MACE-MPA-0 (machine-learned potential) run on La2MnPt4Si3 [P-4m2, tetragonal], neutral missing lanthanum atom (v_La), 30-atom cell, from the pure elements (remark: not the ground state) finished: E_form = 3.94 eV
hybrid DFT (HSE06) run on La3Y2 [R-3m], (0001) surface, 14.6 Å film finished: work function = 3.11 eV
PET-OMat-S (machine-learned potential) run on LaScPtNiZn4 [Amm2] finished: polycrystalline shear wave velocity = 1.794 km/s, Debye characteristic temperature from elastic data = 228.6 K
hybrid DFT (HSE06) run on Ga5Al2Sb7 [P1, triclinic], neutral missing antimony atom (v_Sb) (site 3 of 4), 28-atom cell finished: calculated occupied-unoccupied gap = 0.000 eV
DFT-PBEsol run on Cr2Si2O7 [C2/m, monoclinic], neutral missing oxygen atom (v_O) (site 3 of 3), 33-atom cell (remark: not the ground state) finished: calculated largest energy gap near the Fermi level = 0.662 eV, calculated occupied-unoccupied gap = 0.662 eV
DFT-PBEsol run on SrLa2S2F4 [I4/mmm, tetragonal], (100) surface plane, 6.0 Å film finished: ionization potential (IP) = 4.41 eV
DFT (r2SCAN) run on W2SnTe2S2Se2, sheet (remark: doubtful) finished: ΔE_mix vs. isostructural 2D W2SnS4Se2 and 2D W2SnTe4Se2 = -16.17 meV per atom
rVV10 run on GeSeTe [Pmm2], sheet, 1 layer finished: heat of formation = 0.09 eV atom⁻¹
DFT-PBEsol run on TaNb2Si6 [C222, orthorhombic] finished: mean atomic volume = 14.4 Å³ per atom
hybrid DFT (HSE06) run on In3Al2AsSb4 [I-4m2], (100) surface, 8.9 Å film finished: E_vac − E_CBM = 3.87 eV
DFT (r2SCAN) run on perovskite SrIrO3 [Pnma, orthorhombic], (100) surface plane, 11.2 Å film (remark: doubtful: the cells may differ in a second way, such as a distortion that only some of them made, so their differences needn't come from the stated change) finished: DOS within ~0.2 eV of E_F = 0.700 states/eV per atom
DFT-PBEsol run on W4Mo5 [I4/mmm], (110) surface, 6.7 Å film finished: work function = 4.84 eV
DFT (r2SCAN) run on YMnNiGe2 [I-4m2, tetragonal], (100) surface plane, 8.0 Å film finished: mean nearest-neighbour distance = 2.507 Å, height difference between the highest and lowest nuclei in the film = 6.522 Å, shortest interatomic distance = 2.327 Å
PET-OMat-S (machine-learned potential) run on CoAg3Cu2 [P3m1, trigonal], (11-20) surface plane, 5.4 Å film finished: surface energy = 1.03 J/m²
r²SCAN+SOC run on MgIr2In [P4/mmm, tetragonal], neutral hydrogen interstitial (H_i), 32-atom cell, from the pure elements (remark: doubtful: it includes the strain energy of another functional's geometry) finished: E_form = -0.16 eV
r²SCAN+SOC run on Ta3TiC4 [R-3m], (11-20) surface, 4.7 Å film finished: work function = 4.08 eV
DFT (r2SCAN) run on MgCdHg2Se4 [P3m1, trigonal], neutral missing magnesium atom (v_Mg), 32-atom cell (remark: doubtful: the moment doesn't fit the electron count, so bands are partly filled on this k-mesh) finished: calculated largest energy gap near the Fermi level = 0.423 eV, calculated occupied-unoccupied gap = 0.000 eV
DFT (r2SCAN) run on Ni2In3 [P-3m1, trigonal], indium-site lutetium (Lu_In) (11-fold site), 1 in 18 finished: DOS within ~0.4 eV of E_F = 0.344 states/eV per atom
optB88-vdW run on TaNb3C2N2 [P-6m2] (remark: doubtful: it includes the strain energy of another functional's geometry) finished: heat of formation = -0.97 eV atom⁻¹
CHGNet 0.3.0 (machine-learned potential) run on La2ReO5 [I4/m, tetragonal] finished: mean atomic volume = 15.2 Å³ per atom
DFT (r2SCAN) run on ZnN6 [P1, triclinic], neutral silver interstitial (Ag_i), 28-atom cell finished: total spin moment m_s of the cell = 1 μ_B, maximum spin magnetic moment on a single atom = 0.125 μ_B
r²SCAN+D3(BJ) run on Pt5S4Se6 [P-3m1, trigonal], neutral missing platinum atom (v_Pt) (site 3 of 3), 60-atom cell finished: avg. 1NN radial relaxation around the defect (+ outward, − inward) = 0.144 Å, max. displacement of host atoms = 0.448 Å
DFT (LDA) run on IrPt2 [P-3m1, trigonal], iridium-site ruthenium (Ru_Ir), 1 in 9 (remark: doubtful: it includes the strain energy of another functional's geometry) finished: substitution energy = -0.13 eV
DFT (r2SCAN) run on Y8Ge5Sn [I-4, tetragonal], neutral missing germanium atom (v_Ge) (site 1 of 2), 28-atom cell, from the pure elements finished: E_form = 3.45 eV
hybrid DFT (HSE06) run on SrCu2Al3 [Cmcm] finished: DOS within ~0.4 eV of E_F = 0.179 states/eV per atom
r²SCAN+D3(BJ) run on Ti5Ga11 [P4mm, tetragonal], titanium-site molybdenum (Mo_Ti) (site 1 of 5), 10% Mo finished: DOS within ~0.4 eV of E_F = 0.400 states/eV per atom
DFT (r2SCAN) run on BeCu [Pm-3m, cubic], (110) surface plane, 9.4 Å film finished: work function = 5.20 eV
HSEsol run on Ti2MoCu [Fm-3m, cubic], (110) surface plane, 8.7 Å film finished: work function = 4.49 eV
vdW-DF-cx run on La2CoAl8 [P4/mmm, tetragonal], neutral aluminum antisite on the lanthanum site (Al_La), 33-atom cell, from the pure elements (remark: doubtful: it includes the strain energy of another functional's geometry) finished: E_form = 2.54 eV
DFT-PBEsol run on Fe3Co2 [I4/mmm, tetragonal], (001) surface plane, 7.0 Å film finished: calculated band gap = 0.00 eV
LAK run on Ti2PtNiSi2 [R3m, rhombohedral], neutral missing silicon atom (v_Si) (4-fold site), 24-atom cell, from the pure elements (remark: doubtful: it includes the strain energy of another functional's geometry) finished: E_form = 3.55 eV
DFT (r2SCAN) run on Pd2NiSn4 [R-3m], (10-11) surface, 14.4 Å film finished: mean nearest-neighbour distance = 2.626 Å, height difference between the highest and lowest nuclei in the film = 12.82 Å, shortest interatomic distance = 2.543 Å